DFT results

We ran HSE on Pb4MgSeS4 in C2/m and found that its calculated least direct gap is 1.47 eV and its calculated band gap with spin-orbit coupling is 0.61 eV. When NaPd3Hg5 in Amm2 is calculated with r²SCAN, the density is 11.15 g/cm³, the energy above competing phases is 32 meV/atom, the cohesive energy is 1.96 eV/atom and the states at Fermi level is 0.31 per eV per atom. When CoNi3Si8 in C2/m (spin-orbit: if heavy) is calculated with r²SCAN, the phonon-limited resistivity at 300 K along the best direction in r2SCAN, with any correction for spin-orbit coupling is 6.50 μΩ cm, the ratio of the highest to the lowest resistivity by direction in r2SCAN, with any correction for spin-orbit coupling is 1.09, the phonon-limited resistivity at 77 K by Ziman's formula in r2SCAN, with any correction for spin-orbit coupling is 0.64 μΩ cm, the rise of the phonon-limited resistivity with temperature at 300 K in r2SCAN, with any correction for spin-orbit coupling is 0.419 % per K, the Drude lifetime of the electrons at 300 K is 32.4 fs and the plasma energy in r2SCAN is 4.74 eV. We ran r2SCAN+rVV10 on ordered BeSe0.8S0.2 in I-4 and found that its density is 3.96 g/cm³, its energy above competing phases is 6 meV/atom and its cohesive energy is 4.33 eV/atom. We ran Boltzmann equation in PET-OMat, on a structure that the potential relaxed and DFT didn't on KCoO2 in P4/nmm (temperature: 300) and found that its mean lattice thermal conductivity at 300 K by the Boltzmann equation in a learned potential is 6.51 W/(m K), its lattice thermal conductivity in its best direction at 300 K by the Boltzmann equation in a learned potential is 7.86 W/(m K), its lattice thermal conductivity in its worst direction at 300 K by the Boltzmann equation in a learned potential is 3.81 W/(m K), its ratio of the best direction's lattice thermal conductivity to the worst's at 300 K by the Boltzmann equation in a learned potential is 2.06, its mean lattice thermal conductivity with one isotope of each element at 300 K by the Boltzmann equation in a learned potential is 6.54 W/(m K) and its mean width of the phonons, as a share of their frequency, at 300 K by the Boltzmann equation in a learned potential is 2.60 %. We ran r2SCAN+rVV10 on LaBiO4 in C2/c and found that its volume is 14.4 Å³ per atom. We ran r²SCAN on HfCoSn in P-62m and found that its largest atomic moment is 1.24 μB, its magnetisation is 0.00 T, its size of the spin polarisation at Fermi level is 0.00 % and its lead of parallel spins over the best other order is -73 meV per magnetic atom. We ran r²SCAN on Na2CoF4 in Pbam (remark: the magnetic order is undecided) and found that its largest atomic moment is 2.59 μB, its magnetisation is 0.00 T and its lead of parallel spins over the best other order is 0.0 meV per magnetic atom. When Pt3Ga2 in R-3 is calculated with GGA-PBEsol, the magnetic moment is 0.00 μB per atom. When Mg3MnO4 in R-3m (temperature: 300) is calculated with Boltzmann equation in r2SCAN+U (remark: without scattering by spins), the mean lattice thermal conductivity at 300 K by the Boltzmann equation in r2SCAN+U is 16.39 W/(m K), the lattice thermal conductivity in r2SCAN+U at 300 K in the worst direction is 12 W/(m K) and the ratio of the best direction's lattice thermal conductivity to the worst's at 300 K by the Boltzmann equation in r2SCAN+U is 1.55. When HfSnO4 in Cmmm (temperature: 300) is calculated with Boltzmann equation in r2SCAN, the mean lattice thermal conductivity at 300 K by the Boltzmann equation in r2SCAN is 32.91 W/(m K), the lattice thermal conductivity in r2SCAN at 300 K in the worst direction is 25.3 W/(m K), the ratio of the best direction's lattice thermal conductivity to the worst's at 300 K by the Boltzmann equation in r2SCAN is 1.84, the mean width of the phonons, as a share of their frequency, at 300 K by the Boltzmann equation in r2SCAN is 1.04 % and the share of the lattice thermal conductivity that is tunnelling between modes at 300 K by the Boltzmann equation in r2SCAN is 0.95 %. We ran r²SCAN on CaNiSn3 in I4mm and found that its highest vibration at Γ, without the longitudinal shift is 237 cm⁻¹, its lowest optical vibration is 62 cm⁻¹ and its frequency of Ca in step with its own copies is 114 cm⁻¹. When Tb2GeH3 in Cmcm is calculated with r²SCAN, the bulk modulus is 86 GPa. When β-vanadium(V) oxide is calculated with at 0 K, the Pockels tensor, the largest clamped Pockels coefficient r is 0.00 pm/V, the clamped n³r over the permittivity along the field in the best direction is 0.00 pm/V and the largest clamped n³r is 0.00 pm/V. When Co5Ge3 in P-62m (no spin) is calculated with r²SCAN, the formation energy is 0.10 eV per atom. When the MoAs2Te2 (0001) surface in P63/mmc is calculated with r2SCAN+rVV10, the surface energy is 0.15 J/m².